First-principles data

compound & symmetry & case & functional & remark & surface energy σ [J m⁻²] \\
\hline
AgBaCuSe$_{4}$Si & I-4, #82 & (0 0 1) facet & r²SCAN+rVV10 & may be polar & 0.72 \\
AgHg$_{2}$InTe$_{4}$ & Pmn2$_{1}$, #31 & (1 0 0) facet & r²SCAN+rVV10 & perhaps lowered by a distortion & 0.30 \\
V5O12 & I-4 & (101) surface, another cut & r2SCAN meta-GGA & - & 0.44 \\
Ta2BC & Cmcm & (101) surface & r2SCAN meta-GGA & - & 2.28 \\
γ′-NNi$_{4}$ & - & (1 0 0) facet & r2SCAN meta-GGA & - & 1.70 \\
Pd$_{2}$V & C2/c, #15 & (0 2 1) facet & r2SCAN meta-GGA & - & 1.82 \\
MnSb$_{3}$Ti$_{5}$ & P6$_{3}$/mcm, #193 & (10-10) facet & r2SCAN meta-GGA & - & 1.08 \\
Cu$_{3}$O$_{4}$ & P2$_{1}$/c, #14 & (1 1 -1) facet & r2SCAN meta-GGA & - & 0.95 \\
Co$_{3}$Zn & Fm-3m, #225 & (3 3 1) facet & r2SCAN meta-GGA & - & 2.20 \\
Co$_{3}$Pd$_{2}$V & C2/m, #12 & (0 1 0) facet & DFT (PBEsol) & - & 2.11 \\
Bi$_{5}$In$_{10}$Nb$_{3}$Ni$_{15}$Zr$_{12}$ & C2, #5 & (1 0 -1) facet, spin polarisation off & r2SCAN meta-GGA & - & 1.65 \\
BeO$_{8}$PdW$_{2}$ & P4$_{2}$/m, #84 & (1 0 1) facet & r2SCAN meta-GGA & - & 0.50 \\
CrLu$_{3}$Pr$_{3}$SbTe & Pnnm, #58 & (1 0 0) facet & r2SCAN meta-GGA & - & 0.75 \\
Al$_{2}$Se$_{4}$Zn & Fd-3m, #227 & (1 1 1) facet & r2SCAN meta-GGA & may be polar & 0.93 \\
F$_{3}$Mn & R-3, #148 & (10-14) facet & r²SCAN+U & perhaps lowered by a distortion & 0.57 \\
BaIn$_{2}$Sb$_{2}$Sn$_{2}$ & R-3m, #166 & (01-15) facet & r2SCAN meta-GGA & - & 0.49 \\